With DFT (r2SCAN), we obtain for a Ge dangling bond (backed by two Si and one Ge) near the interface of SiO2 on relaxed Si0.75Ge0.25(001) (0.9 Å into the Si0.75Ge0.25 from interface 1, total charge 0, reaction: Ge-H → bare Ge + H in a nearby bond) (remark: one path at one site in one model; the same calculation in HSE06 missed its lab check) an energy barrier from the initial state to the transition state of 2.12 eV.